Crystal	Case	Method	Remark	Result
F-terminated amorphous SiO2 (4.1 F nm⁻²)	C atom (bonded to 3 H and C; one of 8 alike) of intact adsorbed Hf(NEt2)4, adsorbate coverage of 0.69 per nm²	HSE06 ΔSCF on r2SCAN+rVV10 geometries	not checked against measurements; one small patch, and a learned potential made the glass; the surface is metastable, as it has a lower form	core-level C 1s binding-energy shift (relative to C bonded to 3 H and C in gaseous Hf(NEt2)4) 0.42 eV
clean (100)-oriented TiN surface	C atom (in C2H6N; bonded to 3 H and N; one of 2 alike) of the adsorbed product of the step W(NtBu)2(NMe2)2 → W(NtBu)2(NMe2)* + NMe2*, adsorbate coverage of 0.86 per nm²	r2SCAN ΔSCF on r2SCAN+rVV10 geometries	not checked against measurements; the product may have lower forms; the hole is probably overscreened in this small cell	core-level C 1s binding-energy shift (relative to C bonded to 3 H and N in gaseous W(NtBu)2(NMe2)2, after adding the adsorbate-free surface's work function) -2.27 eV; final-state (screening) part of the C 1s shift (relative to C bonded to 3 H and N in gaseous W(NtBu)2(NMe2)2, after adding the adsorbate-free surface's work function) -1.89 eV
pristine titanium (0001) substrate	C atom (in C6H5CoO; bonded to H, 2 C and Co, and to Ti of the surface) of the adsorbed product of the step CoCp(CO)2 → Co(C5H5)(CO)* + CO*, adsorbate coverage of 0.84 per nm²	RPBE ΔSCF on r2SCAN+rVV10 geometries	not checked against measurements; the product may have lower forms	core-level C 1s binding-energy shift (relative to C bonded to H, 2 C and Co in gaseous CoCp(CO)2, after adding the adsorbate-free surface's work function) -1.65 eV
SiO2 on (1-100)-oriented SiC (4H polytype)	C atom (bonded to 1 C at 1.56 Å and 3 Si at 1.90 to 1.95 Å; bonded to the added C; 1.1 Å into the 4H-SiC from the interface) at interstitial C (charge -1; spin moment 1 μB; 0.9 Å into the 4H-SiC from the interface) in a stack	r2SCAN ΔSCF on HSE06 geometries	atoms' shifts narrowly missed their lab check; one small model of the interface; the mean of any spin-split line; includes a wider rearrangement of the stack; atoms move off their sites	defect-induced shift in the C 1s binding energy of the same atom 0.19 eV